Calculated properties

gaseous NiI(NH2)⁻, doublet, anion of: amidoiodonickel by ωB97X-D3(BJ) -> Ni-I internuclear distance 2.475 Å, Ni-N internuclear distance 1.831 Å, angle subtended at Ni by I and N 180 °